Computed values

1. As<sub>3</sub>AlN<sub>3</sub>P (P3m1, trigonal): HISS+SOC calculated band gap 0.00 eV
2. Ge<sub>2</sub>AlTaO<sub>6</sub> (Pmm2, orthorhombic): mBJ calculated band gap 2.84 eV